Ge₆As₄SbP (#8) / LDA (remark: doubtful: it includes the strain energy of another functional's geometry) / excess enthalpy over a mechanical mixture of C2/m Ge₃As₂P and C2/m Ge₃As₂Sb: 5.784 meV atom⁻¹